Crystal; System; Theory; Isotropic ¹³C hyperfine coupling constant [MHz]; Axial component b of the carbon-13 hyperfine tensor (A∥ = a + 2b) [MHz]; net spin within the atom's Voronoi cell [electrons]
4H-SiC; (Mg_Si–V_C) defect complex, 4H polytype, charge +1, spin 1/2, on the hexagonal site of Si and the quasi-cubic site of C, about C1 symmetry, nucleus: C with 3 Si at 1.82 to 1.84 Å and 1 Mg at 2.09 Å, 3.39 Å from the atom with the most spin; DD-PBE0 on HSE06 geometries; 9.60; 6.91; 0.068